- a-In-Ga-O (cation ratio In:Ga = 2:1), In atom (bonded to 6 O; 2.75 Å from the defect) at an O vacancy (charge +2; the missing O was bonded to 4 In; nearest metals In at 1.8 Å, In at 2.3 Å, In at 2.5 Å, In at 2.8 Å and Ga at 3.5 Å): LAK on r2SCAN geometries (remark: such values missed their lab check, which had only other elements; a learned potential made the glass; includes a lasting rearrangement of the glass) quadrupole coupling C_Q of ¹¹⁵In 144 MHz
- a-In-Zn-O (cation ratio In:Zn = 2:1), In atom (bonded to 5 O; 3.90 Å from the defect) at interstitial H (charge -1; as H on metal; nearest metals Zn at 1.7 Å, In at 2.0 Å, Zn at 2.5 Å, In at 3.1 Å and In at 3.3 Å): HSE06 on r2SCAN geometries (remark: such values missed their lab check, which had only other elements; a learned potential made the glass; usually not the lowest form at this charge; includes a lasting rearrangement of the glass) quadrupole coupling C_Q of ¹¹⁵In 200 MHz
- a-In-Zn-O (cation ratio In:Zn = 5:1), In atom (bonded to 5 O at 2.07 to 2.28 Å), melt-quench model no. 7, without defects: HSE06 on r2SCAN geometries (remark: such values missed their lab check, which had only other elements; a learned potential made the glass) quadrupole coupling C_Q of ¹¹⁵In -281 MHz
- In2O3 in the amorphous phase, In atom (bonded to 6 O; 3.80 Å from the defect) at an O vacancy (charge 0; the missing O was bonded to 4 In; nearest metals In at 1.7 Å, In at 2.2 Å, In at 2.3 Å, In at 2.6 Å and In at 3.8 Å): r²SCAN (remark: such values missed their lab check, which had only other elements; a learned potential made the glass; it may ionize in a larger cell; includes a lasting rearrangement of the glass) quadrupole coupling C_Q of ¹¹⁵In 157 MHz, field-gradient asymmetry η 0.68
- non-crystalline In–Ga–Zn oxide with [In]:[Ga]:[Zn] = 2:3:1, In atom (bonded to 6 O at 2.14 to 2.45 Å), melt-quench model no. 8, without defects: HSE06 on r2SCAN geometries (remark: such values missed their lab check, which had only other elements; a learned potential made the glass) quadrupole coupling C_Q of ¹¹⁵In 220 MHz
- amorphous In-Ga oxide (In:Ga = 3:1), In atom (bonded to 5 O at 2.03 to 2.26 Å), defect-free, quenched sample 6: r²SCAN (remark: such values missed their lab check, which had only other elements; a learned potential made the glass) quadrupole coupling C_Q of ¹¹⁵In -258 MHz, field-gradient asymmetry η 0.20
- non-crystalline In–Ga–Zn oxide with [In]:[Ga]:[Zn] = 10:1:1, In atom (bonded to 5 O at 2.07 to 2.27 Å), melt-quench model no. 5, without defects: HSE06 on r2SCAN geometries (remark: such values missed their lab check, which had only other elements; a learned potential made the glass) quadrupole coupling C_Q of ¹¹⁵In 211 MHz
- non-crystalline In–Ga–Zn oxide with [In]:[Ga]:[Zn] = 3:2:1, In atom (bonded to 6 O at 2.13 to 2.28 Å), melt-quench model no. 3, without defects: HSE06 on r2SCAN geometries (remark: such values missed their lab check, which had only other elements; a learned potential made the glass) quadrupole coupling C_Q of ¹¹⁵In -113 MHz